{"formula": "wurtzite AlN", "sg": "No. 186", "case": "complex formed by Zr on the Al site and Sc on the Al site, charge 0, spin 1/2, about C1 symmetry, nucleus: Al with 4 N at 1.84 to 1.91 Å, 5.35 Å from the atom with the most spin", "xc": "r²SCAN on HSE06 geometries", "remark": "the isotropic part lacks core polarization", "²⁷Al isotropic hyperfine coupling constant [MHz]": 15.8, "axial part b of the aluminum-27 hyperfine interaction (A∥ = A_iso + 2b) [MHz]": 0.76}
{"formula": "α-Al2O3", "sg": "No. 167", "case": "Na on the Al site, charge 0, spin 1, about C1 symmetry, nucleus: Al with 6 O at 1.83 to 2.00 Å, 1.86 Å from the atom with the most spin, mean of 2 alike", "xc": "HSE06", "remark": "the isotropic part lacks core polarization", "²⁷Al isotropic hyperfine coupling constant [MHz]": -8.33, "axial part b of the aluminum-27 hyperfine interaction (A∥ = A_iso + 2b) [MHz]": 0.50}